Computed values

## hexagonal Sc2N (P63mc, #186), +1.2% biaxial strain in the (11-20) plane
PBEsol results
density of states within about 0.2 eV of the Fermi energy: 0.847 states/eV per atom
energy relative to the unstrained structure: 3.209 meV per atom
⟨σ∥⟩ (tension positive): 2.628 GPa